Calculated properties

## K3TiNb2O9 (space group P-3m1), neutral Nb-on-K antisite (site 2 of 2), 30-atom cell, from the pure elements
HSE06 results
remark: doubtful: it includes the strain energy of another functional's geometry
E_f: -3.72 eV